formula; space group; case; functional; remark; result
HfZrO4; Pmmn; +0.75% biaxial strain in the (001) plane; GGA-PBEsol; doubtful; hole effective mass m_h* harmonically averaged over directions 1.519 m₀
Ga₂Al₄As₃Sb₃; Cm; +0.75% (100) biaxial strain; PBE+D3(BJ); -; hole effective mass m_h* harmonically averaged over directions 0.141 m₀
MgO; P4₂/mnm; uniaxial ε_[001] = +2%, ε_⊥ = 0; GGA-PBE; -; "hole effective mass m_h* harmonically averaged over directions 2.016 m₀; E(ε) − E(0) 2.962 meV atom⁻¹; σ (uniaxial, tension positive) 3.875 GPa"
Ba3SrMo4O16; P1; +1.5% biaxial strain in the (010) plane; GGA-PBEsol; doubtful; hole effective mass m_h* harmonically averaged over directions 3.107 m₀
BaPbZr2O6; I4mm; on the lattice of BaPbTi2O6; GGA-PBEsol; -; hole effective mass m_h* harmonically averaged over directions 0.752 m₀
Y₃In₂Al₂GaN₈; Cm; uniaxially strained by +1.2% along [100]; DFT-LDA; -; hole effective mass m_h* harmonically averaged over directions 1.095 m₀
Ba₃ZrHf₂O₉; P4/mmm; -; WC; doubtful; hole effective mass m_h* harmonically averaged over directions 1.165 m₀
Pb₆S₅Se; C2/m; -; revTPSS; doubtful; hole effective mass m_h* harmonically averaged over directions 0.138 m₀
CsBaI₃; Pm3̄m; -; GGA-PBE; doubtful; hole effective mass m_h* harmonically averaged over directions 1.621 m₀
SnSi₅Ge₆; Cm; uniaxially strained by -1.2% along [100]; GGA-PBE; doubtful: the gap is so narrow that the bands may be inverted; hole effective mass m_h* harmonically averaged over directions 0.103 m₀
Pb2ZrSnO6; R3m; -; mBJ; -; hole effective mass m_h* harmonically averaged over directions 1.099 m₀
MgCdTi2O6; R3; +2.4% uniaxial strain along [1-100]; GGA-PBE; -; "hole effective mass m_h* harmonically averaged over directions 1.583 m₀; E(ε) − E(0) 3.926 meV atom⁻¹; σ (uniaxial, tension positive) 4.745 GPa"
ScPb₂BiO₆; Fm3̄m; -; GGA-PBE; doubtful; hole effective mass m_h* harmonically averaged over directions 1.568 m₀
NaI; Pm-3m; -; GGA-PBEsol; -; hole effective mass m_h* harmonically averaged over directions 0.771 m₀
NaLaSn2O6; Fm-3m; at 5 GPa; mBJ; doubtful; hole effective mass m_h* harmonically averaged over directions 1.415 m₀
BiTaO₄; I4₁/a; -; WC; -; hole effective mass m_h* harmonically averaged over directions 1.418 m₀